Calculated properties

Ag2YLiP2 (P-3m1) by DFT-PBEsol → heat of formation -0.70 eV/atom
InLiP (P-3m1) by MS2 (remark: doubtful: it includes the strain energy of another functional's geometry) → heat of formation -0.46 eV/atom